Task: estimate the HISS result for tetragonal MgScY₂ (space group P4mm).
Answer: density of states within about 0.4 eV of the Fermi level 0.978 states/eV per atom

Q: What does HSE06 give for a neutral Si vacancy in NbMoSi (space group Pnma) (24-atom cell)?
A: The density of states within about 0.4 eV of the Fermi level is 0.499 states/eV per atom.